Calculated properties

Formula	Space group	Case	Method	Remark	Isotropic hyperfine coupling constant of ¹⁷⁷Hf [MHz]	Dipolar ¹⁷⁷Hf hyperfine coupling constant T (A∥ = a_iso + 2T) [MHz]
monoclinic hafnium oxide	P2_1/c	defect pair of zirconium incorporated on the hafnium sublattice and tungsten incorporated on the hafnium sublattice (Zr(Hf)–W(Hf)), charge +1, spin 1/2, about C1 symmetry, nucleus: Hf with 7 O at 2.03 to 2.24 Å, 3.3 Å from the atom with the most spin	DFT-HSE06	hardly checked against measurements for such a metal; the isotropic part lacks core polarization	9.65	0.47